DFT results

Formula	System	Theory	Remark	IAO partial charge on As in the ground state [e]
Al₂O₃ on In₀.₅Ga₀.₅As(001) with As termination	As atom (bonded to 1 Ga at 2.45 Å, 1 Al at 2.66 Å and 1 In at 2.67 Å; 1.6 Å from the defect's centre; 0.7 Å into the In0.5Ga0.5As from the interface) at an As dangling bond (backed by one Al, one Ga and one In) with added F (charge -1; spin moment 1 μB; 0.3 Å into the In0.5Ga0.5As from the interface) in a stack	HSE06	one small model of the interface; the alloy is an ordered stand-in; the passivant doesn't stay bonded at the defect; the defect has rebonded away from its first site	-0.32